DFT results

According to rev-vdW-DF2, the Rh(CH2CHCH)(CO)2/Rh(211) adsorption system has a shortest Rh_ads–Rh_surf distance of 2.68 angstrom, a shortest adsorbate-to-substrate C–Rh bond distance of 2.01 angstrom, a r_max(Rh–C), adsorbate-internal bonds of 2.29 angstrom, a longest carbon-carbon bond length in the adsorbate of 1.46 angstrom and a C-O bond length of the adsorbed species of 1.18 angstrom.